We ran transition-state theory on r²SCAN+rVV10 with PBEsol's prefactor on a lone Ni adatom on stepped Ru(0001) at the B step (triangular microfacet) (remark: this method missed its lab check on barriers; the program warned about an electronic state; the slab's magnetism may be an artefact) and found that its rate per path of hopping on the terrace (25 °C) is 9.3e+07 s⁻¹, its rate per path of hopping on the terrace (100 °C) is 7.6e+08 s⁻¹, its rate per path of hopping on the terrace (250 °C) is 8.5e+09 s⁻¹ and its rate per path of hopping on the terrace (400 °C) is 3.2e+10 s⁻¹.
When a Hf atom (bonded to 3 N and 5 C, and to O of the surface) of intact adsorbed HfCp(NMe2)3 on a-SiO<sub>2</sub> with F coverage of 4.1 nm⁻² (coverage 0.69 per nm²) is calculated with HSE06 ΔSCF on r²SCAN+rVV10 geometries (remark: its lab check passed, but had no case like this; one small patch, and a learned potential made the glass; the surface is metastable, as it has a lower form; its calibration, in a metal, may not carry over; less sure for a transition metal in a compound), the core-level Hf 4f7/2 binding energy (from the vacuum level of the adsorbate-free surface, calibrated to one measured line) is 21.61 eV.